Simulation summary

r2SCAN+rVV10 with HSE06 band edges predicts that a Ti vacancy defect in TiSnO₃ in #11 (remark: further charges may be stable) has an unpaired-electron count n_unp at a net charge of +1 of 1, an unpaired-electron count n_unp at a net charge of 0 of 0.00, an unpaired-electron count n_unp at a net charge of -2 of 0.00 and an unpaired-electron count n_unp at a net charge of -4 of 0.00. r2SCAN with HSE06 band edges predicts that F-site O in MgAu₂F₈ in #14 (site 4e at 0.07 0.1 0.19) has an unpaired-electron count n_unp at a net charge of +1 of 0.00, an unpaired-electron count n_unp at a net charge of 0 of 1 and an unpaired-electron count n_unp at a net charge of -1 of 0.00. r2SCAN with HSE06 band edges predicts that Al-site Be in β-AgAlO₂ (remark: further charges may be stable) has an unpaired-electron count n_unp at a net charge of 0 of 1 and an unpaired-electron count n_unp at a net charge of -1 of 0.00. r2SCAN with HSE06 band edges gives a Si vacancy defect in 9R-BaSiO₃ (site 6c at 0 0 0.38) an unpaired-electron count n_unp at a net charge of +2 of 0.00, an unpaired-electron count n_unp at a net charge of 0 of 0.00, an unpaired-electron count n_unp at a net charge of -2 of 2, an unpaired-electron count n_unp at a net charge of -3 of 1 and an unpaired-electron count n_unp at a net charge of -4 of 0.00. r2SCAN with HSE06 band edges predicts that Al-site Co in zinc blende AlP has an unpaired-electron count n_unp at a net charge of +1 of 1, an unpaired-electron count n_unp at a net charge of 0 of 2 and an unpaired-electron count n_unp at a net charge of -1 of 3. r2SCAN with HSE06 band edges gives Ti-site Co in Ruddlesden–Popper NaNdTiO₄ in #129 (remark: further charges may be stable; The perfect crystal gains by a distortion that a defect or a carrier set off in another calculation, so it is probably unstable at 0 K, and these numbers are for the undistorted form) an unpaired-electron count n_unp at a net charge of +2 of 1, an unpaired-electron count n_unp at a net charge of +1 of 2, an unpaired-electron count n_unp at a net charge of -1 of 4 and an unpaired-electron count n_unp at a net charge of -2 of 3. r2SCAN with HSE06 band edges gives a substitutional Cl dopant in Si an unpaired-electron count n_unp at a net charge of +2 of 1, an unpaired-electron count n_unp at a net charge of +1 of 0.00 and an unpaired-electron count n_unp at a net charge of 0 of 1. r2SCAN+rVV10 with HSE06 band edges gives Ga-site Sn in GaPoBr in #14 an unpaired-electron count n_unp at a net charge of +1 of 0.00, an unpaired-electron count n_unp at a net charge of 0 of 1 and an unpaired-electron count n_unp at a net charge of -1 of 0.00. r2SCAN with HSE06 band edges gives Zr on the Cu site in KCuZrSe₃ in #63 an unpaired-electron count n_unp at a net charge of +3 of 0.00, an unpaired-electron count n_unp at a net charge of +2 of 1 and an unpaired-electron count n_unp at a net charge of +1 of 0.00. r2SCAN with HSE06 band edges gives Sc on the Li site in LiScO₂ in #141 (remark: further charges may be stable) an unpaired-electron count n_unp at a net charge of +2 of 0.00 and an unpaired-electron count n_unp at a net charge of +1 of 1. r2SCAN with HSE06 band edges gives Cd vacancy in AgCd2GaS4 in Pmn21 (remark: further charges may be stable) an unpaired-electron count n_unp at a net charge of +2 of 0.00, an unpaired-electron count n_unp at a net charge of -1 of 1 and an unpaired-electron count n_unp at a net charge of -2 of 0.00. r2SCAN with HSE06 band edges predicts that Mg on the Sr site in SrMgP₃O₂N₅ in #14 has an unpaired-electron count n_unp at a net charge of 0 of 0.00 and an unpaired-electron count n_unp at a net charge of -1 of 1. r2SCAN with HSE06 band edges predicts that Mg on Lu's site in fergusonite LuNbO4 in C2/c has an unpaired-electron count n_unp at a net charge of +3 of 0.00, an unpaired-electron count n_unp at a net charge of +2 of 1, an unpaired-electron count n_unp at a net charge of +1 of 0.00 and an unpaired-electron count n_unp at a net charge of -1 of 0.00. r2SCAN with HSE06 band edges predicts that N vacancy in Zn2VN3 in Cmc21 (site 8b at 0.15 0.18 0.39) has an unpaired-electron count n_unp at a net charge of +3 of 0.00, an unpaired-electron count n_unp at a net charge of +2 of 1, an unpaired-electron count n_unp at a net charge of +1 of 0.00 and an unpaired-electron count n_unp at a net charge of 0 of 1. r2SCAN with HSE06 band edges gives O-site F in kyanite-type Al₂GeO₅ (site 2i at 0.32 0.12 0.32) an unpaired-electron count n_unp at a net charge of +1 of 0.00, an unpaired-electron count n_unp at a net charge of 0 of 1 and an unpaired-electron count n_unp at a net charge of -1 of 0.00. r2SCAN with HSE06 band edges predicts that N on O's site in Zn3Mo2O9 in P21/m (site 2e at 0.34 0.25 0.74) has an unpaired-electron count n_unp at a net charge of +3 of 0.00, an unpaired-electron count n_unp at a net charge of +2 of 1, an unpaired-electron count n_unp at a net charge of +1 of 0.00, an unpaired-electron count n_unp at a net charge of 0 of 1 and an unpaired-electron count n_unp at a net charge of -1 of 0.00.